Simulation summary

Crystal & Space group & System & Theory & Remark & Result \\
\hline
isolated Mn adatom on Ti(0001) under 3% biaxial tensile strain & - & - & DFT (PBEsol) & not checked against measurements; a lower route may have been missed; functionals disagree on its spin & adatom migration barrier for hopping in the most favourable direction 0.281 eV \\
amorphous In-Ga-Zn oxide (In:Ga:Zn = 1:3:6) & - & O atom (bonded to 2 In and 2 Zn at 2.03 to 2.20 Å), defect-free, quenched sample 5 & LAK on r²SCAN geometries & such values missed their lab check; a learned potential made the glass & C_Q (e²qQ/h) of ¹⁷O -2.93 MHz \\
HfSiO4 & I41/amd & Pd on Si's site, with the pure elements as reservoirs & HSE06 hybrid DFT & a hybrid suits this metal reservoir poorly; not checked against measurements & defect formation energy at the valence band maximum (q = -3) 22.65 eV; defect formation energy at the valence band maximum (q = -4) 28.57 eV \\
hydrogen at an interstitial site near the junction of orthorhombic-phase Hf0.5Zr0.5O2(100) and amorphous Al2O3 & - & depth of 3.5 Å in amorphous Al2O3 from interface 1, 1 O neighbor(s) in charge state +1, 2 Al neighbor(s) in charge state -1 & HISS & one site in one model; shallow levels aren't counted; its depth differs with its charge & equilibrium defect charge state for E_F at the orthorhombic Hf0.5Zr0.5O2 VBM 1 e; most stable charge state for E_F at the conduction band minimum of orthorhombic Hf0.5Zr0.5O2 -1 e \\
the reaction HCOOH* → HCO* + OH* on Ru(0001) precovered with 2.0 CH2CHCHCH2 per nm² & - & 1.02 nm² cell & harmonic transition-state theory on r²SCAN+rVV10//rev-vdW-DF2 & the same calculation in rev-vdW-DF2 missed its lab check on clean surfaces' barriers; an adsorbed state may be short-lived & log10 of the backward rate constant in site⁻¹ s⁻¹ at 300 °C and unit coverages 3.9 \\
WBr5···HCOOH precursor complex on the gas-phase protolysis pathway to W(HCOO)Br4 + HBr & - & multiplicity = 2 & ωB97M-V//ωB97X-D3(BJ) & not checked against measurements; strong spin-orbit coupling is left out & ΔH(298 K) relative to separated reactants -74.8 kJ mol⁻¹ \\
clean W(110) & - & C atom (bonded to H, 2 C and Ru, and to W of the surface) of intact adsorbed (benzene)(1,3-cyclohexadiene)ruthenium, surface coverage 0.88 nm⁻² & PBEsol ΔSCF on r²SCAN+rVV10 geometries & its lab check passed, but had no case like this; partly dissociated, with a bond stretched by over 18% & C 1s binding energy (referenced to the Fermi level, calibrated to one measured line) 284.58 eV \\
Ni1 Si2 & Fm-3m & interstitial C (C_i) diffusion, at the highest-energy saddle point for 3D diffusion, C coordinated by 2 Si and 2 Ni & r2SCAN meta-GGA & - & ħω of C (softer of two modes perpendicular to the path, fixed host) 51 meV; energy ħω of the higher of the two C modes transverse to the diffusion path (frozen lattice) 101 meV \\
Rh1 Si1 & Pnma & Os impurity, element-rich limits at μ_i = μ_i(pure element) or where a vacancy formation energy reaches zero, other compounds neglected & r2SCAN meta-GGA & not checked against measurements & equilibrium activation energy for diffusion by the interstitial mechanism, relative to its most stable site (Rh-rich limit) 4.17 eV; equilibrium activation energy for diffusion by the interstitial mechanism, relative to its most stable site (Si-rich limit) 5.87 eV \\
tetragonal SrTiO3 & I4/mcm & Na on Sr's site next to Na on Sr's site, charge -1, spin 1/2, about C1 symmetry, nucleus: Sr with 12 O at 2.63 to 2.92 Å, 2.92 Å from the atom with the most spin & HSE06 hybrid DFT & this charge is never the stable one; some of the distortion may be the host's own & ⁸⁷Sr quadrupolar coupling constant C_Q 8.44 MHz; quadrupolar asymmetry parameter η_Q 0.34; atomic spin population (Voronoi partitioning) -0.003 electrons; atomic s spin population ρ_s (PAW sphere) -0.002 electrons; d contribution to the site's PAW-sphere spin magnetisation -0.002 electrons \\
Pt2 Si1 & I4/mmm & free-standing (112) slab, 0.41 nm thick,, 2-atomic-layer-thick film & RPBE on rescaled r²SCAN geometries & not checked against measurements & E − E_bulk per atom at 0 K 0.603 eV/atom; effective surface energy γ_eff at 0 K (excess energy per nominal area) 1.24 J m-2 \\
amorphous InGaZnO4 (cooled at 3 K/ps) & - & O atom (neighbours Ga at 1.87 Å (which has 4 O), Zn at 1.98 Å (4 O), In at 2.14 Å (5 O), Ga at 2.20 Å (5 O); 2.88 Å from the defect) at an O vacancy with one H 2.5 Å away (charge 0; as H on metal; the missing O was bonded to 3 In; the metals nearest to the vacant site are In at 2.1 Å, In at 2.1 Å, In at 2.2 Å, Zn at 2.9 Å and Ga at 3.5 Å) & HSE06 on r²SCAN geometries & not checked against measurements; a learned potential made the glass; it may ionize in a larger cell; this form is never the stable one in HSE06 & A_iso(¹⁷O) -41.9 MHz; principal ¹⁷O hyperfine coupling constant of smallest magnitude -36.2 MHz; intermediate-magnitude principal value of the ¹⁷O hyperfine tensor -36.5 MHz; ¹⁷O hyperfine tensor eigenvalue of greatest magnitude -52.9 MHz \\
monoclinic ZrO2 & P21/c & Pd on Zr's site, net spin 1 μB at charge -1 and 0 μB at charge -2, in a metastable form at charge -2 & HISS & a lower electronic state was found; this method missed its lab check & (−1/−2) double acceptor level above the valence band 3.63 eV; (−1/−2) double acceptor level below the conduction band 2.51 eV \\
bare TiN(100) & - & C atom (bonded to 2 H, C and Si) of intact adsorbed Si(nPr)(OMe)3, coverage 0.56 per nm² & RPBE ΔSCF on r²SCAN+rVV10 geometries & not checked against measurements; the hole is probably overscreened in this small cell & core-level C 1s binding-energy shift (relative to C bonded to 2 H, C and Si in gaseous Si(nPr)(OMe)3, after adding the adsorbate-free surface's work function) -1.78 eV \\
amorphous In2O3 & - & H atom (neighbours In at 1.89 Å (which has 5 O), In at 2.13 Å (4 O); nearest O at 2.49 and 2.53 Å; H at 1.60 Å) at two interstitial H from a split H2 (charge 0; as one H on metal and a hydroxyl; the metals nearest to either H are In at 1.9 Å, In at 2.1 Å, In at 2.6 Å, In at 2.6 Å and In at 3.1 Å) & r2SCAN meta-GGA & such values missed their lab check, which had only other elements; a learned potential made the glass; includes a lasting rearrangement of the glass; the sign means little, as η is near 1 & NQCC C_Q for ²H -0.029 MHz; η_Q 0.95 \\
non-crystalline ZrO2 layer over a non-crystalline Al2O3 underlayer & - & O atom (bonded to 2 Zr at 1.97 to 2.00 Å with an angle of 142°; 5.4 Å from the defect's centre; 5.1 Å into the amorphous ZrO2 from the other interface) at an O vacancy (charge 0; 1.8 Å into the amorphous ZrO2 from the interface) in a stack & r²SCAN ΔSCF on HSE06 geometries & atoms' shifts narrowly missed their lab check; one small model of the interface & ΔE_B(O 1s) referenced to the average line position inside the a-ZrO2 layer without the defect -0.37 eV \\
gas-phase reaction of WO2Cl2 with HN(CH3)2 giving WO2(N(CH3)2)Cl and HCl & - & - & transition-state theory with Eckart tunneling on CCSD(T)//ωB97X-D3(BJ) & the same calculation in ωB97M-V missed its lab check on rates; its basis overbinds saddles with such heavy atoms, so the barrier is probably too low & common logarithm of the high-pressure limiting rate coefficient in cm³ molecule⁻¹ s⁻¹ at 100 °C -19.3; common logarithm of the high-pressure limiting rate coefficient in cm³ molecule⁻¹ s⁻¹ at 200 °C -18.3; common logarithm of the high-pressure limiting rate coefficient in cm³ molecule⁻¹ s⁻¹ at 300 °C -17.6; common logarithm of the high-pressure limiting rate coefficient in cm³ molecule⁻¹ s⁻¹ at 400 °C -17.1 \\
zinc-blende InP & F-43m & Se-vacancy pair (Se_P–V_In), ground-state configuration in each charge state & HSE06 hybrid DFT & - & diagonal component of the isotropic elastic dipole tensor, P_11 = P_22 = P_33 (charge state -2, E_F at VBM, positive for lattice expansion) -6.3 eV \\
a-In-Ga-O (cation ratio In:Ga = 3:1) & - & In atom (bonded to 6 O; 3.83 Å from the defect) at an O vacancy (charge +2; the missing O was bonded to 2 In and 1 Ga; nearest metals Ga at 2.3 Å, In at 2.5 Å, In at 2.5 Å, Ga at 2.6 Å and In at 2.9 Å) & r2SCAN meta-GGA & such values missed their lab check, which had only other elements; a learned potential made the glass & ¹¹⁵In NQCC (C_Q) 73 MHz; η_Q 0.67 \\
ZB GaAs & - & interstitial C (C_i), charge +1, C2v symmetry, local vibrational mode: the 2nd highest of 2 & HSE06 at r²SCAN's lattice & - & harmonic mode frequency ω (64-site supercell, Brillouin zone sampled at one point) 776 cm^-1 \\
a-In-Ga-O (cation ratio In:Ga = 1:5) & - & O atom (bonded to 2 In and 1 Ga; 3.30 Å from the defect) at an O vacancy holding two H (charge 0; as two H on metals; the missing O was bonded to 3 Ga; nearest metals Ga at 1.9 Å, Ga at 2.0 Å, Ga at 2.1 Å, Ga at 3.7 Å and Ga at 3.9 Å) & LAK on r²SCAN geometries & such values missed their lab check; a learned potential made the glass & C_Q (e²qQ/h) of ¹⁷O 5.06 MHz \\
hydroxylated monoclinic HfO2(-111), with 2.3 terminal OH, 2.3 bridging OH and 2.3 H2O per nm² & - & reacted Hf(NMe2)4 (split into C6H19HfN3 (with H from the slab, on Hf and O) and C2H7N (with H from the slab, with no bond to the surface)), coverage 0.76 per nm² & r²SCAN on r²SCAN+rVV10 geometries & other products may be lower & vacuum level with the adsorbate relative to that of the adsorbate-free surface -0.95 eV \\
gaseous OsO3F2 & - & name: difluorotrioxoosmium & G0W0@ωB97X-D3(BJ)//ωB97X-D3(BJ) & not checked against measurements & BE of occupied level 7 (levels counted from the highest, degeneracies grouped) 18.4 eV; BE of occupied level 8 (levels counted from the highest, degeneracies grouped) 18.4 eV; BE of occupied level 9 (levels counted from the highest, degeneracies grouped) 18.9 eV; BE of occupied level 10 (levels counted from the highest, degeneracies grouped) 31.2 eV; BE of occupied level 11 (levels counted from the highest, degeneracies grouped) 32.2 eV; BE of occupied level 12 (levels counted from the highest, degeneracies grouped) 36.8 eV \\
A-La2O3 & - & Ge-Y pair (Ge_La–Y_La), net charge -3 e & r2SCAN meta-GGA & - & q_Bader(O) for one atom 1.2 Å from the defect center -1.36 e; q_Bader(O) for one atom 2.3 Å from the defect center -1.43 e; q_Bader(La) for one atom 2.9 Å from the defect center 2.01 e; q_Bader(La) for one atom 3.1 Å from the defect center 2.02 e; q_Bader(O) for one atom 3.1 Å from the defect center -1.39 e; q_Bader(O) for one atom 3.2 Å from the defect center -1.40 e \\